{"formula": "amorphous Al₂O₃ film surface with an areal OH density of 7.2/nm²", "case": "MoO2Cl2 adsorbed on a full inhibitor layer of aniline (bound by aniline + OH* → C6H6N* + H2O; 4.5 per nm²), less one molecule per cell,, 1.11 nm² periodic slab model", "xc": "r²SCAN+rVV10", "remark": "not checked against measurements; one patch of a glass that a learned potential made; the slab has a lower form", "adsorption energy of the intact molecule, negative when bound [eV]": -0.62}
{"formula": "pristine W(110)", "case": "reaction MoCl5 → MoCl4* + Cl* at a full inhibitor layer of 1-hexene (bound by BuCHCH2 → C6H11* + ½ H2; 3.4 per nm²), 10 Pa gas pressure, 1.48 nm² cell", "xc": "transition-state theory on optB88-vdW//r²SCAN+rVV10", "remark": "not checked against measurements; from a constrained structure, not a true saddle; other bonds change too; the inhibitors move aside, over an unknown barrier; the rate leaves out the wait in a deeper state, so may be far too fast; the top may be a constrained point on the way into the layer; with estimated vibrations", "log k_b (base 10, backward reaction, s⁻¹) at 400 °C": -3.8}
{"formula": "zinc-blende SiGe", "sg": "F4̄3m", "case": "interstitial silicon, an ordered alloy, charge 0, C1 symmetry, local vibrational mode: the 2nd highest of 4", "xc": "r²SCAN", "harmonic vibrational frequency shift on substituting ³⁰Si for the defect's ²⁸Si [cm⁻¹]": -7.2}
{"formula": "bcc Mo(100) under a thin melt-quenched Si3N4 layer", "case": "layer of 48 atoms per nm², mean of 2 samples, 159 Å² surface cell", "xc": "PBEsol + Boltzmann transport", "remark": "the same calculation in r2SCAN missed its lab check; a learned potential made the layer; the bare face reconstructs in this cell", "degree of diffuse electron scattering, 1 - p (0 when purely specular)": 0.765, "slope of film resistivity versus inverse thickness per surface, thick-film limit [μΩ cm nm]": 9.37}
{"formula": "clean RuAl(110) surface", "case": "reacted HCl (split into Cl (on Al and Ru) and H (on Ru)), θ = 1.00 nm⁻²", "xc": "r²SCAN on r²SCAN+rVV10 geometries", "remark": "other products may be lower", "work function Φ of the adsorbate/substrate system [eV]": 4.83}
{"formula": "gas-phase dissociation InMeBr2 → InMeBr + Br", "xc": "r²SCAN-D4//ωB97X-D3(BJ)", "remark": "not checked against measurements", "bond dissociation energy (BDE) at 0 K [eV]": 3.39}
{"formula": "wurtzite AlN with Lu on 33.3% of the cation sites", "case": "(0001) film at +3% biaxial strain, one quasi-random Al32Lu16N48 cell, uniform polarization reversal through the layered hexagonal structure", "xc": "r²SCAN+rVV10", "anion switching displacement relative to the cations (mean) [Å]": 0.898, "path-averaged effective charge of an anion [e]": -3.11}
{"formula": "β-Si3N4(0001) with 6.0 NH2 and 6.0 NH per nm²", "case": "etch step (*N)2(*NH)SiCl + HF(g) + H2O(g) → (*N)2(*NH)SiF + HCl(g) + H2O(g) (HF replacing Cl, with H2O as the proton's relay), 1.50 nm² cell", "xc": "transition-state theory on RPBE//r²SCAN+rVV10", "remark": "r2SCAN+rVV10 missed its lab check on barriers", "common logarithm of the rate coefficient in s⁻¹ for crossing the barrier from the adsorbed state at 25 °C": -11.3, "common logarithm of the rate coefficient in s⁻¹ for crossing the barrier from the adsorbed state at 250 °C": -0.8, "common logarithm of the rate coefficient in s⁻¹ for crossing the barrier from the adsorbed state at 600 °C": 4.8}